DFT results

At the TASK level, O-deficient site (V_O) with added N close to the a-HfO<sub>2</sub>/a-Al<sub>2</sub>O<sub>3</sub> interface (0.1 Å deep in a-Al<sub>2</sub>O<sub>3</sub>, measured from interface 1) (remark: one site in one model; one charge is only metastable; the glass itself may hold the carrier; the defect moves or rebonds away from this site; a nearby site is lower; a lower state of another sort isn't counted; includes a wider rearrangement of the stack; an unsure charge correction; its depth differs with its charge; the same calculation in HSE06 missed its lab check) shows a +5/+4 CTL referenced to the VBM of amorphous HfO<sub>2</sub> of -0.11 eV. At the LAK on r2SCAN geometries level, a Ga atom (bonded to 5 O at 1.89 to 2.07 Å) in non-crystalline In–Ga–Zn oxide with [In]:[Ga]:[Zn] = 3:2:1 (no defects, quench #3) (remark: such values missed their lab check; a learned potential made the glass) shows a ⁷¹Ga quadrupole coupling C_Q (eQV_zz/h) of 9.2 MHz. At the PBEsol on r2SCAN+rVV10 geometries level, a free-standing (001) film of 6 cation layers cut from monoclinic (P21/c) ZrO2 (2×1 cell, bare, doped with 2 Ga for Zr and 1 O vacancy per 54 Å² cell, dopants in the middle layers) (remark: not checked against measurements; the doped film is only metastable) shows an incorporation energy per Ga dopant from β-Ga<sub>2</sub>O<sub>3</sub>, with monoclinic ZrO<sub>2</sub> as by-product of 0.884 eV per Ga and an absolute change in vacuum-level offset upon doping of 0.05 eV. At the harmonic transition-state theory on optB88-vdW//rev-vdW-DF2 level, the loss of one H atom from adsorbed (CH3)2NNH2 to the Rh(111) surface, leaving CH3N(CH2)NH2* and H*, at a chlorine precoverage of 6.0 atoms per nm² (supercell area of 1.01 nm²) (remark: the same calculation in rev-vdW-DF2 missed its lab check on clean surfaces' barriers; may be too fast, as any rise to the separated fragments isn't counted) shows a log10 of the forward rate constant in s⁻¹ at 200 °C of 5.8, a log10 of the forward rate constant in s⁻¹ at 300 °C of 7.0 and a log10 of the forward rate constant in s⁻¹ at 400 °C of 7.9. At the r2SCAN+rVV10 level, one adsorbed Ni atom on a (111)-oriented Ir substrate compressed by 1.5% along both in-plane directions shows a nearest Ir neighbor distance at the minimum-energy binding site of 2.44 Å, a perpendicular height over the clean surface's highest atom, in the most favorable site of 1.91 Å, a Bader charge at the preferred adsorption site of 0.35 e, an absolute Hirshfeld spin moment of the adatom at its most stable site of 0.95 μ_B and a hcp-site energy referenced to the fcc site of 0.012 eV. At the rev-vdW-DF2 level, CH<sub>3</sub>CCC(CH<sub>3</sub>)O(ads) → CH<sub>3</sub>CCCCH<sub>3</sub>(ads) + O(ads) on CoSi<sub>2</sub>(110) with mixed Co/Si termination (remark: the saddle has no imaginary mode on a rigid slab) shows a stretched C-O bond length in the TS geometry (bond breaking) of 1.54 Å, a q<sub>ads</sub>(TS), net Bader charge of -2.44 e and a ZPE correction to E<sub>a</sub>,fwd of -0.08 eV. At the ωB97M-V/SMD//B3LYP-D4 with 12 explicit outer waters level, [MoO<sub>4</sub>]²⁻ + H<sub>3</sub>PO<sub>4</sub> ⇌ [MoO<sub>3</sub>(HPO<sub>4</sub>)]²⁻ + H<sub>2</sub>O in water (ligand, in any protonation state: phosphate) (remark: not checked against measurements, and ωB97M-V/SMD's mean absolute error on binding constants is 2.5 log units) shows a logarithm of the equilibrium constant (log_10 K) at 25 °C of 3.4 and a ΔG° of reaction at 25 °C of -19.6 kJ mol⁻¹. According to hybrid DFT (HSE06), the Fe<sub>Ga</sub>–Be<sub>i</sub> center in wurtzite GaN (P6<sub>3</sub>mc) (charge state +2, total spin 5/2, point group approx. Cs) has a summed spin population Σρ(Be) of 0.02 electrons, a summed spin population Σρ(Fe) of 4.14 electrons, a summed spin population Σρ(Ga) of 0.10 electrons and a summed spin population Σρ(N) of 0.74 electrons. At the optB86b-vdW on r2SCAN geometries level, vacancy-mediated migration of yttrium in TiRu (Pm-3m) (initial configuration Y on Ru site plus V(Ru), ground-state pair has Y shifted to the Ti site) (remark: the same calculation in r2SCAN missed its lab check; a structure wasn't relaxed in its final electronic state; may not be converged with the cell's size; an upper bound) shows a diffusion activation energy at constant vacancy concentration of 3.28 eV. According to DFT (r2SCAN), cleavage on the (01-12) plane of LiTaO3 (R3c) (LiNbO3-type structure, cut between atomic planes 1.03 Å apart, with Li outermost on one side and O on the other) (remark: on a k-mesh that may miss the band edges) has a calculated E<sub>g</sub> with the two halves rigidly pulled apart by 0.15 Å of 4.07 eV, a calculated E<sub>g</sub> with the two halves rigidly pulled apart by 0.3 Å of 3.66 eV, a calculated E<sub>g</sub> with the two halves rigidly pulled apart by 0.45 Å of 3.26 eV, a calculated E<sub>g</sub> with the two halves rigidly pulled apart by 0.6 Å of 2.90 eV, a calculated E<sub>g</sub> with the two halves rigidly pulled apart by 0.8 Å of 2.47 eV and a calculated E<sub>g</sub> with the two halves rigidly pulled apart by 1.05 Å of 2.02 eV. At the hybrid DFT (HSE06) level, the Si<sub>In</sub>–V<sub>P</sub> center in cubic InP (F-43m) (lowest-energy structure taken separately for each charge) (remark: the pair may not be bound; a charge isn't stable at this strain) shows a thermodynamic transition level ε(+2/+1) relative to the valence band maximum at a hydrostatic volumetric strain of +1.5% of 0.791 eV and an ε(+2/+1) − E<sub>VBM</sub> at +2% (001) biaxial strain, lowest-energy orientation of 0.656 eV. At the DFT (r2SCAN) level, one excess Ru atom in hydrogenated a-SiCN at 21 at.% H (q = +2, average of the lowest-energy sites of the cells) (remark: the glass is a bond-switching model; charge or spin leaves the guest in some cells; the guest binds to a flaw of the glass in some cells) shows a QTAIM charge of Ru of 0.11 e. According to RPBE ΔSCF on r2SCAN+rVV10 geometries, a C atom (bonded to H, O and 2 C) of intact adsorbed AlMe2(OiPr) on pristine Cu(111) (surface concentration Γ = 0.67 nm⁻²) (remark: not checked against measurements) has a core-level C 1s binding-energy shift (relative to C bonded to H, O and 2 C in gaseous AlMe2(OiPr), after adding the adsorbate-free surface's work function) of -1.06 eV. At the DFT (r2SCAN) level, a Zn atom (bonded to 4 O; 3.96 Å from the defect) (the higher in coupling of 2 such) at an O vacancy holding one H (charge +1; as H on metal; the missing O was bonded to 3 Ga; nearest metals Ga at 1.9 Å, Ga at 2.4 Å, Ga at 2.8 Å, Zn at 2.9 Å and Zn at 3.4 Å) in amorphous Ga-Zn-O with Ga:Zn = 1:1 (remark: such values missed their lab check; a learned potential made the glass; the sign means little, as η is near 1) shows a C_Q(⁶⁷Zn) of -13.0 MHz and a η<sub>Q</sub> of 0.91. According to HSE06 at r2SCAN's lattice, the Be<sub>Ga</sub>–V<sub>Ga</sub> center in zinc-blende GaAs (charge -1, Cs symmetry, local vibrational mode: the 3rd highest of 3) (remark: the ground state's spin is unsure) has a harmonic vibrational frequency (64-site supercell, single k-point) of 446 1/cm. At the DFT (r2SCAN) level, an In atom (bonded to 6 O; 3.50 Å from the defect) at an O vacancy (charge 0; the missing O was bonded to 4 In; nearest metals In at 2.0 Å, In at 2.1 Å, In at 2.3 Å, In at 2.8 Å and In at 3.4 Å) in non-crystalline In<sub>2</sub>O<sub>3</sub> (remark: such values missed their lab check, which had only other elements; a learned potential made the glass; the structure isn't a minimum in HSE06; it may ionize in a larger cell) shows an indium-115 quadrupolar coupling C_Q of 122 MHz and a η<sub>Q</sub> of 0.29. At the r2SCAN ΔSCF on r2SCAN+rVV10 geometries level, an N atom (in C10H26HfN3; bonded to H, C and Hf; accepting an H bond from O) of the adsorbed product of the step O-Hf(NEt2)3* → O-Hf(NHEt)(NEt2)2* + CH2=CH2 (earlier: Hf(NEt2)4 binds at O-H and loses NEt2 as HNEt2) on silanol-terminated SiO<sub>2</sub> (α-cristobalite, (101) face) with 4.9 single ≡Si–OH sites per nm² (surface concentration Γ = 0.61 nm⁻²) (remark: not checked against measurements; the product may have lower forms) shows a ΔE<sub>B</sub>(N 1s) vs. N bonded to 2 C and Hf in gas-phase Hf[N(C2H5)2]4 of 0.54 eV and an initial-state part of the N 1s shift (relative to N bonded to 2 C and Hf in gaseous Hf(NEt2)4) of 0.74 eV. According to optB88-vdW//rev-vdW-DF2, CH<sub>3</sub>CH(CH<sub>3</sub>)NCHCHNC(CH<sub>2</sub>)CH<sub>3</sub>* → CH<sub>3</sub>C(CH<sub>2</sub>)NCHCHNC(CH<sub>3</sub>)CH<sub>3</sub>* + H* on the Al-terminated NiAl(100) surface (remark: not checked against measurements) has a reaction energy at infinite separation of the adsorbed species of -0.32 eV. According to r2SCAN+rVV10, layered hexagonal (held flat) AlN with Ga on 8.33% of the cation sites and Lu on 8.33% of the cation sites (stress-free, one quasi-random Al40Ga4Lu4N48 cell) (remark: not checked against measurements) has an a lattice parameter of 3.346 Å and a unit-cell edge c of 4.243 Å. According to r2SCAN with a full core hole, an O atom (neighbours In at 2.12 Å (which has 6 O), In at 2.15 Å (4 O), In at 2.22 Å (6 O), In at 2.33 Å (5 O); 2.38 Å from the defect) at an O vacancy (charge 0; the missing O was bonded to 4 In; nearest metals In at 1.6 Å, In at 1.9 Å, In at 2.0 Å, In at 2.7 Å and In at 3.6 Å) in non-crystalline In–Ga–Zn oxide with [In]:[Ga]:[Zn] = 4:1:1 (1 eV broadening applied, energy calibrant: measured ZnO peak) (remark: such values missed their lab check; a learned potential made the glass) has a X-ray absorption onset E<sub>onset</sub> at the O K edge (0.25 Mb criterion) of 530.94 eV, a spectral centroid E<sub>c</sub> of the oxygen K-edge absorption in the range 528 to 548 eV of 538.19 eV, a X-ray absorption peak energy E<sub>p</sub> (O K edge, 1st of 4 peaks) of 533.2 eV, an E<sub>peak</sub> (O K-edge XAS, 2nd of 4 peaks) of 535.1 eV, an O K-edge absorption peak energy (3rd of 4 peaks) of 539.1 eV and a 4th peak energy in O K-XANES (of 4 peaks) of 544.2 eV. According to vdW-DF2, Ag(111) with adsorbed ZrCl<sub>4</sub> and no other surface species or termination layer (non-dissociative adsorption, θ = 0.87 nm⁻²) (remark: the same calculation in r2SCAN+rVV10 missed its lab check) has an E<sub>slab</sub>+ads − E<sub>slab</sub> − E<sub>ads</sub>,free of -0.39 eV. According to r2SCAN with semicore states, an O atom (bonded to 2 Ga and 1 Zn at 1.84 to 1.99 Å) in non-crystalline In–Ga–Zn oxide with [In]:[Ga]:[Zn] = 1:2:1 (no defects, quench #7) (remark: such values missed their lab check; a learned potential made the glass) has a C_Q(¹⁷O) of 5.62 MHz. At the LAK on r2SCAN geometries level, an O atom (bonded to 1 In and 2 Ga; to 1 In and 2 Zn without the defect; 2.78 Å from the defect) at interstitial H (charge -1; as H on metal; nearest metals Zn at 1.6 Å, Zn at 1.8 Å, In at 2.6 Å, Ga at 3.1 Å and Ga at 3.4 Å) in amorphous In-Ga-Zn oxide (In:Ga:Zn = 2:3:1) (remark: such values missed their lab check; a learned potential made the glass; usually not the lowest form at this charge; includes a lasting rearrangement of the glass) shows a C_Q(¹⁷O) of 5.66 MHz. According to r2SCAN+rVV10//rev-vdW-DF2, Al(CH<sub>3</sub>)<sub>2</sub>Cl* → Al(CH<sub>3</sub>)<sub>2</sub>* + Cl* on Br-precovered, Al-terminated Al<sub>3</sub>Ta(110) (7.2 Br/nm²) (surface cell area 1.4 nm²) (remark: the same calculation in rev-vdW-DF2 missed its lab check on clean surfaces' barriers; the layer has a lower arrangement that the search missed; the surface itself rearranges; counts from the reactant's rearranged layer; may include a further rebuilding of the surface; the clean surface was searched harder than the layer; it binds differently on the clean surface; the clean surface's value is doubtful) has a change in apparent activation energy relative to the clean surface, both measured from the gas phase of 1.13 eV. At the PBE0-D3(BJ) on r2SCAN+rVV10 geometries level, the reaction Si-OH + CH3OH → Si-OCH3 + H2O of one molecule with one Si-OH bond in amorphous Si<sub>36</sub>O<sub>75</sub>H<sub>6</sub> cell representing SiO<sub>2</sub> with one OH per six silicon atoms (one 1.61 Å bond chosen for a low-energy saddle point, first coordination shell 4 O around the attacked Si and 1 H + 1 Si around the leaving O, whose bond angle is 121°) (remark: the same calculation in r2SCAN+rVV10 missed its lab check on reaction energies; the glass is a bond-switching model; includes a lasting rearrangement of the glass) shows a reaction energy ΔE (from the isolated molecule and bare glass, byproduct released as gas, negative if favorable) of 0.33 eV. At the hybrid DFT (HSE06) level, interstitial O atom in the vicinity of the a-HfO<sub>2</sub>/a-In<sub>2</sub>O<sub>3</sub> interface (2.4 Å into the amorphous HfO<sub>2</sub> layer from interface #1, charge-+2 geometry bonded to 1 Hf + 2 O, charge--2 geometry bonded to 2 Hf + 2 In) (remark: one site in one model; the glass itself may hold the carrier; the defect moves or rebonds away from this site; this method missed its lab check) shows a +1/0 CTL referenced to the VBM of amorphous In<sub>2</sub>O<sub>3</sub> of 0.76 eV, an E<sub>C</sub> − E<sub>t</sub> (+1/0, a-In<sub>2</sub>O<sub>3</sub>) of 1.27 eV, a +1/0 CTL referenced to the VBM of amorphous HfO<sub>2</sub> of 1.06 eV and an E<sub>C</sub> − E<sub>t</sub> (+1/0, a-HfO<sub>2</sub>) of 4.50 eV. At the ωB97M-V//ωB97X-D3(BJ) level, the gas-phase dissociative ionization e⁻ + SnMe3(NiPr2) → SnMe3⁺ + NiPr2 + 2 e⁻ (remark: not checked against measurements) shows a thermodynamic threshold (T = 0 K) of 8.99 eV. At the DFT (r2SCAN) level, H_i near the interfaces of the ZrO<sub>2</sub>/SiO<sub>2</sub>/Si(001) stack (0.7 Å into the amorphous SiO2 from interface 2, the first interface of SiO2 with ZrO2, bonded to 1 O at charge +1, bonded to 1 Si at charge -1, Fermi level at the VBM of Si, against H2 molecules) (remark: one site in one model; not checked against measurements) shows a formation energy of the +1 charge state of -0.16 eV. At the ωB97X-D3(BJ) level, the homogeneous gas reaction in which SiH<sub>2</sub>Br<sub>2</sub> and BH<sub>3</sub> swap ligands to yield SiH<sub>3</sub>Br and BH<sub>2</sub>Br shows an activation entropy at 298 K and 1 bar relative to the separated reactants on the singlet surface of -150.0 J/(mol K) and a ZPVE term in the enthalpy barrier for the singlet channel with respect to infinitely separated reactants of 14.2 kJ mol⁻¹. At the RPBE level, Ti<sub>5</sub>Si<sub>3</sub> (P6<sub>3</sub>/mcm) (Mn<sub>5</sub>Si<sub>3</sub>-type, uniaxial tension along [2-1-10], other stress components relaxed) shows a true tensile stress at 15% strain of 23.0 GPa, a true tensile stress at 17.5% strain of 24.7 GPa, a true tensile stress at 20% strain of 25.3 GPa, a true tensile stress at 20.7% strain of 25.3 GPa, a true tensile stress at 21.2% strain of 25.2 GPa and a true tensile stress at 21.9% strain of 24.8 GPa. According to hybrid DFT (HSE06), a Si dangling bond (backed by two Si and one Ge, a centre of the Pb family) with added Br near the interface of SiO<sub>2</sub> on Si<sub>0.75</sub>Ge<sub>0.25</sub>(001) with the in-plane lattice parameter of the Si<sub>0.75</sub>Ge<sub>0.25</sub> fixed to that of Si (within Si<sub>0.75</sub>Ge<sub>0.25</sub>, 0.9 Å from interface no. 1) (remark: one site in one model) has an integrated spin density in charge state 0 of 0.00 μ_B, a closest-neighbor bond length of the Br atom, to Si, charge state 0 of 2.232 Å and an atomic charge of Br in the intrinsic atomic orbital basis, charge state 0 of -0.19 e. According to DFT-PBEsol, C-substituted o-Hf<sub>0.5</sub>Zr<sub>0.5</sub>O<sub>2</sub> (Pca2₁, polar) with C on 1.56% of anion sites and compensating vacancies on 1.56% of O sites (stress-free, one Hf<sub>16</sub>Zr<sub>16</sub>CO<sub>62</sub> SQS, most favourable unconstrained ferroelectric reversal path identified in a cell of 32 f.u.) (remark: not checked against measurements) has a polarization reversal barrier of 28.4 meV per formula unit.